- LiICl2 (R-3m): DFT-LDA density 2.956 g/cm³, mean distance to the nearest neighbour 2.315 Å, lattice constant a 6.466 Å, lattice constant c 9.529 Å, mean distance from the Li site to its 8 nearest neighbours 3.447 Å